Crystal	Symmetry	System	Functional	Result
NASICON-type Na₃Sc₂(PO₄)₃	No. 9	-	r2SCAN meta-GGA	VB1–VB2 splitting 0.00 eV
La₂Ag₄Zn₃In	No. 115	-	r2SCAN meta-GGA	electric field gradient V_zz at La 4.87 ×10²¹ V/m²; η of the EFG at La 0.08; absolute value of the nuclear quadrupole coupling constant of lanthanum 24.3 MHz; frequency of the uppermost La NQR line 5.19 MHz; electric field gradient V_zz at In -9.83 ×10²¹ V/m²; η of the EFG at In 0.00
tungsten diarsenide	No. 12	-	r2SCAN meta-GGA	electric field gradient V_zz at W -14.6 ×10²¹ V/m²; η of the EFG at W 0.92
PuTaO₆	No. 12	-	r2SCAN meta-GGA	ΔH_f -2.5 eV/atom
AcBi₂O₄Br	No. 123	-	r²SCAN shifted to the HSE06 gap + SOC	n(0) 2.32; electronic dielectric constant 5.40; index of refraction n for 589 nm light 2.47; long-wavelength Δn 0.219; birefringence at a wavelength of 589 nm 0.278; absorption threshold for vertical transitions at α = 1 μm⁻¹ 2.78 eV
Cs₃MoF₈	No. 121	-	r²SCAN+U	mean Cs Bader volume 35.8 Å3; mean Mo Bader volume 8.5 Å3; mean F Bader volume 14.2 Å3
CoIr₃	No. 12	Ir-193 Mossbauer data	r2SCAN meta-GGA	average Mössbauer isomer shift (IS) referenced to iridium metal 0.40 mm/s
Sc3MoN4	P2/c	-	r²SCAN shifted to the HSE06 gap	n(0) 3.92; electronic dielectric constant 15.3; index of refraction n for 589 nm light 5.21; long-wavelength Δn 0.528; birefringence at a wavelength of 589 nm 2.120; absorption threshold for vertical transitions at α = 1 μm⁻¹ 1.72 eV